Calculated properties

crystal, space group, method, static dielectric constant, experimental value
alpha-platinic oxide, "P-3m1, no. 164", r2SCAN and r2SCAN+rVV10, 10.3, -
orthorhombic lanthanum lutetium oxide, -, r²SCAN, 32.3, "static permittivity = 22 (perovskite, single crystal)"
orthorhombic EuIBr, "Pnma, no. 62", r2SCAN+rVV10 and HSE06, 10.2, -
AlTaO4, Pbcn, r²SCAN, 33.0, -
Tl9GdTe6, I4/m, r2SCAN+rVV10 and PBEsol, 57.2, -
cubic Ba2TaMoO6, "Fm-3m, no. 225", r2SCAN+U and HSE06, 20.7, -
tetragonal CuBe2GaS4, "I-42m, no. 121", r²SCAN, 8.4, -
Pb2Se5, P1, r2SCAN and r2SCAN+rVV10, 52.4, -
rhombohedral Sr2CuO2F, "R-3m, no. 166", r²SCAN, 9.5, -
HgCo(SCN)4, I-4, r2SCAN and HSE06, 5.4, -
triclinic sodium orthotitanate (Na4TiO4), "P-1, no. 2", r²SCAN, 6.3, -
triclinic UV3O10, "P-1, no. 2", r2SCAN+U and PBEsol+U, 53.2, -